Calculated properties

When Pt<sub>3</sub>Rh in Pm-3m (+1.2% biaxial strain in the (001) plane) is calculated with HISS, the density of states within about 0.2 eV of the Fermi level is 1.188 states/eV per atom, the mean Fermi velocity is 4.099 10⁵ m/s, the energy relative to the unstrained cell is 0.523 meV/atom and the mean in-plane stress, positive in tension is 1.032 GPa.
We ran r2SCAN on Zr<sub>4</sub>GeCdC<sub>2</sub> in P-6m2 and found that its density of states within about 0.2 eV of the Fermi level is 0.435 states/eV per atom.
We ran PBEsol on ordered Ta<sub>0.3</sub>Nb<sub>0.7</sub> in C2/m (+1% biaxial strain in the (010) plane) and found that its density of states within about 0.2 eV of the Fermi level is 1.423 states/eV per atom, its energy relative to the unstrained cell is 2.172 meV/atom and its mean in-plane stress, positive in tension is 1.819 GPa.
When CuInSSe in C2/m is calculated with PBEsol, the density of states within about 0.2 eV of the Fermi level is 0.060 states/eV per atom.